DFT results

At the PBEsol+DMFT level, WTi2IrO8 [Cmm2] (at 20 GPa) shows a calculated band gap of 0.00 eV. According to HSE12s, Nd2ScNO3 [I4mm, no. 107] has a net magnetic moment μ of 0.86 μ_B/atom.